Compound & Space group & Case & Functional & Remark & Result & observed \\
\hline
CsRbCu2TiO4 & Ima2 & - & r2SCAN+rVV10 & - & magnetic moment 0.00 Bohr magnetons per atom & - \\
rhombohedral KAlSi$_{3}$CS$_{6}$ & R3m, #160 & (10$\bar{1}$4) face & r2SCAN+rVV10 & may be polar & surface energy γ 0.72 J m⁻² & - \\
trigonal LiScTe$_{2}$ & P$\bar{3}$m1, #164 & (0001) face & DFT-r2SCAN & - & surface energy γ 0.36 J m⁻² & - \\
orthorhombic CsAlTiO$_{4}$ & Pna2$_{1}$, #33 & - & DFT-r2SCAN & - & shear modulus 21 GPa; elastic modulus 52 GPa & - \\
rhombohedral BiAs & R3, #146 & - & r2SCAN+D4 & - & density ρ 7.78 g cm⁻³; total density of states (TDOS) at E$_{F}$ 0.13 per eV per atom & - \\
Th3As5S & P21/c & - & DFT-r2SCAN & - & formation enthalpy -1.36 eV atom⁻¹ & - \\
trigonal CsRb$_{2}$K(TeO$_{3}$)$_{2}$ & P$\bar{3}$, #147 & - & r2SCAN+rVV10, without spin-orbit coupling, averaged at 300 K, over all directions & - & average effective mass of holes 1.68 m0 & - \\
trigonal Ni$_{3}$Ir$_{2}$Zn$_{4}$GeSb & P3m1, #156 & - & DFT-r2SCAN & - & density ρ 10.68 g cm⁻³; energy above the lowest-energy combination of other phases 102 meV per atom; cohesive energy of the solid 3.88 eV atom⁻¹; total density of states (TDOS) at E$_{F}$ 0.38 per eV per atom & - \\
monoclinic TlTiTaO$_{6}$ & P2$_{1}$/c, #14 & - & r2SCAN+U & - & density ρ 8.14 g cm⁻³; energy above the lowest-energy combination of other phases 12 meV per atom & - \\
triclinic BiNb$_{3}$O$_{10}$ & P$\bar{1}$, #2 & - & DFT-r2SCAN & - & mean atomic volume 12.4 A^3/atom & - \\
triclinic Co$_{4}$Si$_{2}$BP & P1, #1 & - & DFT-r2SCAN & - & formation enthalpy -0.26 eV atom⁻¹ & - \\
trigonal Ni$_4$DyLa$_3$ & P3m1, #156 & - & DFT-r2SCAN & - & shear modulus 10 GPa; elastic modulus 28 GPa & - \\
hexagonal TiP & P6$_{3}$/mmc, #194 & (10$\bar{1}$2) face & DFT-r2SCAN & - & surface energy γ 1.73 J m⁻² & - \\
monoclinic Zn$_{2}$Be$_{8}$PoTe$_{9}$ & Pm, #6 & - & r2SCAN+rVV10 & - & formation enthalpy -0.42 eV atom⁻¹ & - \\
orthorhombic NbTcO$_{4}$ & Pbcn, #60 & (1 3 0) face & RPBE & - & H adsorption energy (RPBE) -0.14 eV & - \\
rhombohedral TiVC & R$\bar{3}$m, #166 & H interstitial & DFT-r2SCAN & - & binding energy (BE) of one additional H atom 0.75 eV; V(host + one H atom) − V(host) 0.0 Å^3; change in total magnetic moment of the cell on adding one H atom 0.00 μB & - \\
trigonal Mg$_{2}$Zn & P$\bar{3}$, #147 & (0001) face & DFT-r2SCAN & - & work function φ 3.85 eV & - \\
CuAlSeS & I212121 & - & r2SCAN+rVV10 & - & mean atomic volume 19.7 A^3/atom & - \\
tetragonal Sr$_{3}$Sc$_{2}$O$_{6}$ & I4/mmm, #139 & - & DFT-r2SCAN & - & bulk modulus K 113 GPa & - \\
Rh2FeAl & Fm-3m & (211) surface & DFT-r2SCAN & - & surface energy γ 2.33 J m⁻² & - \\
monoclinic Mg$_{3}$NiV$_{4}$P$_{16}$O$_{48}$ & P2, #3 & - & r2SCAN+U & the magnetic order is undecided & magnetic moment 0.14 Bohr magnetons per atom & - \\
triclinic PbP$_{2}$O$_{7}$ & P$\bar{1}$, #2 & - & r2SCAN+rVV10 & - & density ρ 4.69 g cm⁻³; energy above the lowest-energy combination of other phases 36 meV per atom; cohesive energy of the solid 4.96 eV atom⁻¹ & - \\
tetragonal Ba$_{4}$Mo$_{3}$O$_{10}$ & I4/mmm, #139 & - & r2SCAN+U & - & formation enthalpy -2.68 eV atom⁻¹ & - \\
tetragonal V$_{3}$Tc$_{2}$ & I4/mmm, #139 & (2 1 5) face & DFT-r2SCAN & - & work function φ 4.03 eV & - \\
trigonal NiCuAl$_{3}$ & P$\bar{3}$m1, #164 & - & DFT-r2SCAN & - & formation enthalpy -0.40 eV atom⁻¹ & - \\
1T-VSe$_{2}$ & - & nonmagnetic calculation & r2SCAN+rVV10 & - & density ρ 5.81 g cm⁻³; cohesive energy of the solid 4.24 eV atom⁻¹; total density of states (TDOS) at E$_{F}$ 0.872 per eV per atom & - \\
rhombohedral Cu$_{6}$Ge & R$\bar{3}$m, #166 & (10$\bar{1}$0) face & DFT-r2SCAN & - & work function φ 4.68 eV & - \\
monoclinic NaInSn$_{2}$Se$_{2}$S$_{4}$ & C2/m, #12 & - & r2SCAN+rVV10 & - & formation enthalpy -0.72 eV atom⁻¹ & - \\
triclinic LiWO$_{2}$ & P$\bar{1}$, #2 & H interstitial & the study of a defect (r2SCAN, against HSE06's band edges) & - & ΔH$_{f}$ of the defect at E$_{F}$ = E$_{VBM}$ + E$_{g}$/2 in its most favorable growth limit 3.18 eV & - \\
Ta3MoNi2 & Fmm2 & - & DFT-r2SCAN & - & mean atomic volume 15.1 A^3/atom & - \\
tetragonal Ir$_{2}$ReO$_{6}$ & P4$_{2}$/mnm, #136 & neutral O vacancy, O-rich chemical potentials & DFT-r2SCAN & - & ΔE$_{f}$ 4.01 eV & - \\
orthorhombic Mo$_{2}$N & Cmcm, #63 & (1 1 1) face & DFT-r2SCAN & - & work function φ 4.54 eV & Mo2N (phase not stated): work function 5.33 eV \\